crystal & symmetry & case & method & remark & result \\
\hline
InGaZnO$_4$ (amorphous, low density, 5.53 g/cm³) & - & O atom (bonded to 1 In, 1 Ga and 2 Zn at 1.84 to 2.16 Å), non-defective cell, melt-quench realization 6 & r2SCAN with semicore states & such values missed their lab check; a learned potential made the glass & quadrupole coupling C_Q of ¹⁷O -3.68 MHz \\
bare TiN(100) vs. a-Al$_2$O$_3$, σ(OH) = 7.2 nm⁻² & - & initial uptake of MoOCl4 after the inhibitor pyridine (100 Pa; a layer with a one-molecule gap in each cell wherever it stays), precursor partial pressure 10 Pa & transition-state theory on rev-vdW-DF2//r2SCAN+rVV10 (no better than guessing on published processes) & this method missed its lab check on sticking probabilities; first steps on ideal surfaces, not a film's selectivity; one patch of a glass that a learned potential made; the slab has a lower form; this approach missed its lab check on selectivity; uptake on TiN(100) may be too high & log10 of the uptake rate on TiN(100) over that on Al2O3 (250 °C) 0.0; log10 of the uptake rate on TiN(100) over that on Al2O3 (550 °C) 0.0 \\
HBr adsorbate on monoclinic HfO$_2$(001) bearing 7.6 bridging F per nm² from fluorination & - & associative (non-dissociative) adsorption at 0.95 nm⁻² & ωB97M-V//r2SCAN+rVV10 & not checked against measurements; one of several forms of this termination; the surface is metastable, as it has a lower form; at best metastable, as a reacted form is lower in r2SCAN+rVV10 & adsorption energy (negative if bound) -0.61 eV \\
RuAl & Pm-3m & free-standing 0.75 nm thick (100) film, 5 atomic layers, both faces Al-terminated, with 5.6 O atoms/nm² adsorbed in an ordered layer on the top face & RPBE on rescaled r2SCAN geometries & this method missed its lab check on elements' work functions & work function (mean of the top and bottom faces) 3.81 eV \\
bare TiN(100) & - & bis(tert-butylimido)bis(dimethylamido)molybdenum adsorbed on a full inhibitor layer of bis(dimethylamino)dimethylsilane (bound by SiMe2(NMe2)2 → SiC4H12N* + C2H6N*; 1.1 per nm²), less one molecule per cell,, 1.78 nm² cell, gas at 10 Pa & transition-state theory on r2SCAN+rVV10 & not checked against measurements; with estimated vibrations & log10 of the equilibrium fractional coverage by the intact molecule, ignoring reactions (250 °C) 0.0 \\
gas-phase dissociative ionization e⁻ + GeMeBr2 → GeMeBr⁺ + Br + 2 e⁻ & - & - & PBE0-D3(BJ)//ωB97X-D3(BJ) & not checked against measurements & thermochemical threshold energy at 0 K 10.74 eV \\
a Ge dangling bond (backed by two Ge and one O) near the interface of GeO2 on Ge(001) & - & 0.9 Å into the Ge from interface 1, total charge +1, reaction: Ge-H + H on an anion → bare Ge + H2 & HSE06 hybrid DFT & one path at one site in one model; the reactants have a lower arrangement; not checked against measurements & forward barrier 0.89 eV; reaction energy (final less initial state) 0.77 eV \\
Al/Ir-terminated IrAl(110) with adsorbed AlHF$_2$ & - & - & r2SCAN+rVV10//rev-vdW-DF2 & the same calculation in rev-vdW-DF2 missed its lab check; a bond is so stretched that an adsorbate may be little more than its pieces & adsorption energy (negative if bound) -3.53 eV; formation energy (against Al(s), HF(g) and H2(g)) -5.70 eV \\
monoclinic P21/c Hf$_{0.5}$Zr$_{0.5}$O$_2$ doped with 37.5% Ti on the cation sites & - & relaxed lattice parameters and positions (zero stress), one Ti$_{12}$Hf$_{10}$Zr$_{10}$O$_{64}$ SQS, no configurational averaging & HSE06 hybrid DFT & not checked against measurements & shortest edge of the pseudocubic cell 5.028 Å; middle edge of the pseudocubic cell 5.051 Å; longest edge of the pseudocubic cell 5.271 Å \\
beta-silicon nitride & - & carbon-on-nitrogen substitution ($\mathrm{C_{N}}$), 2c site, 3-fold coordinated by silicon, average site–Si distance 1.73 Å & HSE06 hybrid DFT & not checked against measurements & zero phonon line (electron capture at charge 0) 3.31 eV; relaxation energy (electron capture at charge 0) 0.91 eV; mean phonon energy (electron capture at charge 0) 94 meV; lower bound on the Huang Rhys factor (electron capture at charge 0) 9.7; classical barrier to nonradiative capture (electron capture at charge 0) 1.56 eV; emission peak if radiative (electron capture at charge 0) 2.39 eV \\
the Σ5 (001) twist grain boundary in bcc Fe & - & - & r2SCAN meta-GGA & r2SCAN probably overstates its magnetism & shortest Fe-Fe distance 2.43 Å \\
gas-phase dissociative ionization e⁻ + GaH2Et → GaH2⁺ + C2H5 + 2 e⁻ & - & - & ωB97M-V//ωB97X-D3(BJ) & not checked against measurements & thermochemical threshold energy at 0 K 9.95 eV \\